Simulation summary

HSE06 gives an O vacancy near the interface of amorphous HfO2 on amorphous Al2O3 (1.9 Å into the amorphous Al2O3 from interface 1) (remark: one site in one model; shallow levels aren't counted; a lower structure may be missing) an energetically favored charge state with the Fermi level at the top of the valence band of amorphous HfO₂ of 2 e and a q at E_F = E_CBM of amorphous HfO₂ of 0.00 e.